Simulation summary

r2SCAN gives the (301) facet of Co$_8$Pd (I4/mmm, tetragonal) (terminated by Co$_8$Pd over Co$_8$Pd) a tensile surface stress averaged over directions of 2.5 N/m. r²SCAN+rVV10 predicts that the (10$\bar{1}$2) facet of CaCuBi (P6$_3$/mmc, hexagonal) (terminated by CuBi over 2 Ca) has a tensile surface stress averaged over directions of 1.0 N/m. r2SCAN gives the (010) facet of CaMg$_2$Au (Cmcm, orthorhombic) (terminated by Ca over 2 Mg) a tensile surface stress averaged over directions of 0.3 N/m. r2SCAN gives the (100) surface of La3Pt4Ga4 (Immm) (ending in La3Pt4Ga4 over La3Pt4Ga4) a tensile surface stress averaged over directions of 1.7 N/m. r²SCAN+rVV10 gives the (10$\bar{1}$0) facet of Ba$_3$P$_2$S$_8$ (P$\bar{3}$m1, trigonal) (terminated by a half layer of Ba over 2 S) a tensile surface stress averaged over directions of 0.1 N/m. r2SCAN gives the (110) facet of TaRu$_3$ (Pm$\bar{3}$m, cubic) (terminated by a half layer of Ru over TaRu) a tensile surface stress averaged over directions of 1.9 N/m. r2SCAN predicts that the (111) facet of FeAl$_6$ (Cmcm, orthorhombic) (terminated by Al over Al and Al) has a tensile surface stress averaged over directions of 2.3 N/m. r2SCAN gives the (0001) facet of Zr$_5$Ge$_3$ (P6$_3$/mcm, hexagonal) (terminated by a half layer of Zr over Zr$_3$Ge$_3$) a tensile surface stress averaged over directions of 1.9 N/m. r2SCAN gives the (20$\bar{1}$) facet of Ni$_5$Sb$_2$ (C2/m, monoclinic) (terminated by NiSb over Ni$_3$Sb) a tensile surface stress averaged over directions of 2.4 N/m. r²SCAN+rVV10 gives the (001) surface of Ag2HgI4 (I-4) (ending in half a plane of Ag over 2 I) a tensile surface stress averaged over directions of 0.2 N/m. r2SCAN predicts that the (101) facet of Ti$_2$Sn$_3$ (Cmce, orthorhombic) (terminated by 2 Sn over Ti) has a tensile surface stress averaged over directions of 1.6 N/m. r2SCAN predicts that the (01$\bar{1}$2) facet of BaMo$_6$S$_8$ (R$\bar{3}$, rhombohedral) (terminated by a half layer of S over Mo) has a tensile surface stress averaged over directions of 0.6 N/m. r2SCAN predicts that the (100) facet of LaRhSi (P2$_1$3, cubic) (terminated by Si over La) has a tensile surface stress averaged over directions of 1.3 N/m. r2SCAN gives the (001) surface of MnP-type PdSi (Pnma) (ending in Si over Pd) a tensile surface stress averaged over directions of -0.5 N/m. r2SCAN gives the (110) facet of DySe (Fm$\bar{3}$m, cubic) (terminated by DySe over DySe) a tensile surface stress averaged over directions of 1.3 N/m. r2SCAN predicts that the (110) facet of Ba$_2$AgMoO$_6$ (C2/m, monoclinic) (terminated by a half layer of Ag over BaO$_2$) has a tensile surface stress averaged over directions of -0.3 N/m. r2SCAN predicts that the (100) facet of Hg$_2$Ge$_2$AsP$_3$ (C2, monoclinic) (terminated by a half layer of P over HgGe) has a tensile surface stress averaged over directions of 1.1 N/m. r2SCAN gives the (0001) facet of Sc$_6$O (P$\bar{3}$1m, trigonal) (terminated by a half layer of O over 3 Sc) a tensile surface stress averaged over directions of 0.0 N/m. r2SCAN predicts that the (0001) facet of Hf$_4$NbC$_5$ (R$\bar{3}$m, rhombohedral) (terminated by a half layer of Nb over C) has a tensile surface stress averaged over directions of -2.3 N/m. r2SCAN gives the (100) facet of Sr$_2$PdAuIn$_4$ (Amm2, orthorhombic) (terminated by a half layer of SrAu over In) a tensile surface stress averaged over directions of 0.9 N/m. r2SCAN predicts that the (01$\bar{1}$2) facet of delafossite CuInO$_2$ (R$\bar{3}$m, rhombohedral) (terminated by O over CuIn) has a tensile surface stress averaged over directions of 1.2 N/m. r2SCAN predicts that the (0001) facet of trigonal Ti$_2$C (R$\bar{3}$m, rhombohedral) (terminated by Ti over C) has a tensile surface stress averaged over directions of 0.9 N/m. r2SCAN gives the (010) facet of MnS$_2$ (Pnnm, orthorhombic) (terminated by S over Mn) a tensile surface stress averaged over directions of 0.9 N/m. r²SCAN+rVV10 gives the (100) facet of SrBi$_3$ (Pm$\bar{3}$m, cubic) (terminated by a half layer of Bi over SrBi) a tensile surface stress averaged over directions of 0.9 N/m. r2SCAN predicts that the (001) surface of BaGe2O5 (Cmce) (ending in Ba over 2 O) has a tensile surface stress averaged over directions of 0.3 N/m. r2SCAN gives the (0001) surface of Al8C3N4 (R-3m) (ending in Al over C) a tensile surface stress averaged over directions of 2.7 N/m. r²SCAN+rVV10 gives the (10-4) surface of Ba2SiTe2S2 (P21/m) (ending in Ba0.5Te0.5 (out of Ba2SiTe2S2) over half a plane of Ba2SiTe2S2, Ba1.5SiTe1.5S2 (out of Ba2SiTe2S2) and Ba2SiTe2S2) a tensile surface stress averaged over directions of 0.2 N/m. r²SCAN+rVV10 predicts that the (10$\bar{1}$4) facet of InGeTe$_3$ (R$\bar{3}$, rhombohedral) (terminated by Te over InTe and Ge) has a tensile surface stress averaged over directions of 0.3 N/m. r2SCAN gives the (001) facet of TiMoN$_2$ (Pmmn, orthorhombic) (terminated by Mo over 2 N) a tensile surface stress averaged over directions of 3.5 N/m. r2SCAN predicts that the (001) facet of BaCo$_2$Ge$_2$ (I4/mmm, tetragonal) (terminated by a half layer of Ba over Ge) has a tensile surface stress averaged over directions of 0.8 N/m. r2SCAN gives the (100) facet of Pd$_2$Si (Pnma, orthorhombic) (terminated by Pd over Pd and 2 Si) a tensile surface stress averaged over directions of 0.9 N/m. r²SCAN+rVV10 predicts that the (010) facet of Ag$_2$InSnS$_4$ (Pmn2$_1$, orthorhombic) (terminated by 2 S over 2 Ag) has a tensile surface stress averaged over directions of 0.2 N/m.